Calculated properties

TiN (100) (bare starting surface, added chlorine coverage 1.4 nm⁻²), recoil ejection of TiCl from the surface, single trajectory, recoil energy 8.739 eV, whole TiCl group kicked along the outward surface normal, 5 Ti–N bonds to the surface, group's Ti atom 2.35 Å below the topmost atom, 0.71 nm² cell, 0 K by r2SCAN molecular dynamics => net restoring force F acting on the recoiling TiCl at 13.2 fs 2.93 eV/Å, net restoring force F acting on the recoiling TiCl at 24.17 fs 4.06 eV/Å, net restoring force F acting on the recoiling TiCl at 38.94 fs 3.96 eV/Å, net restoring force F acting on the recoiling TiCl at 58.43 fs 2.64 eV/Å, net restoring force F acting on the recoiling TiCl at 80.88 fs 1.44 eV/Å, net restoring force F acting on the recoiling TiCl at 111.76 fs 0.81 eV/Å